Calculated properties

Crystal; Case; Theory; Remark; Polarization switching barrier [meV per 4-atom cell]
SnS-structured monolayer GeSe; at -2% biaxial strain, uniform polarization reversal at fixed lattice; r2SCAN+rVV10; "not checked against measurements; the gap closes away from the polar form, so it's sensitive to the k-mesh"; 341.16
an SnS-type monolayer of GeS; at +2% strain along the zigzag axis with the other axis held, uniform polarization reversal at fixed lattice; PBEsol; not checked against measurements; 78.49
SnS-structured monolayer SnSe; at +4% biaxial strain, uniform polarization reversal at fixed lattice; r2SCAN; not checked against measurements; 179.17
1L-SnS (SnS-type); at -2% strain along the armchair axis with the other axis held, uniform polarization reversal at fixed lattice; r2SCAN+rVV10; not checked against measurements; 65.00